{"compound": "Mn2Li3SiTe6", "space_group": "C2, No. 5", "method": "r2SCAN meta-GGA", "total magnetic moment per atom [μ_B/atom]": 0.8}
{"compound": "CdCO3·H2O", "space_group": "C2/c", "method": "r2SCAN+rVV10", "total magnetic moment per atom [μ_B/atom]": 0.0}